DFT results

hydroxylated monoclinic ZrO2(-111) surface (4.5 bridging OH/nm²), Si atom (bonded to 3 Cl and Si) of intact adsorbed Si2Cl6, surface concentration Γ = 0.75 nm⁻² by r2SCAN+rVV10 (remark: partly dissociated, with a bond stretched by over 18%; a bond of the surface opens) => shortest bond length Si-Cl 2.04 Å, longest bond length Si-Cl 2.10 Å, bond length Si-Si 2.39 Å, height above the adsorbate-free surface's top heavy atom 3.4 Å
(0001)-oriented β-Si3N4 with surface concentrations of 6.0 × 10¹⁴ NH2/cm² and 6.0 × 10¹⁴ NH/cm², Si atom (in Cl5H5HfN3Si2; bonded to 3 Cl and Si) of the adsorbed product of the step Hf-N-H* + Si2Cl6 → Hf-N-Si(SiCl3)Cl2* + HCl (earlier: HfCl4 binds at N-H and loses Cl as HCl, then NH3 replaces the grafted group's Cl with NH2, releasing HCl (three times); SiCl3 = trichlorosilyl), surface concentration Γ = 0.67 nm⁻² by r2SCAN+rVV10 (remark: the product may have lower forms) => shortest bond length Si-Cl 2.04 Å, longest bond length Si-Cl 2.15 Å, bond length Si-Si 2.37 Å, height above the adsorbate-free surface's top heavy atom 3.3 Å